Calculations on Ir(cyclo[CH2CHCHCHCHCH]) adsorbed on Ir(100) with rev-vdW-DF2 yield a shortest iridium-iridium bond from adsorbate to surface of 2.60 Å, a longest Ir–C bond in the adsorbed species of 2.26 Å and a longest intra-adsorbate C-C bond length of 1.51 Å.